DFT results

## BaCa₃O₆Pd₂ (space group C2, no. 5)
vdW-DF-cx results
remark: doubtful: the cell and its end members may not have kept one structure
energy of mixing from Ba2PdO3 and Ca2PdO3 in the Immm structure: 40.81 meV/atom

## BaCaPdO3 (space group C2/c)
vdW-DF-cx results
remark: doubtful: the cell and its end members may not have kept one structure
energy of mixing from Ba2PdO3 and Ca2PdO3 in the Immm structure: 78.29 meV/atom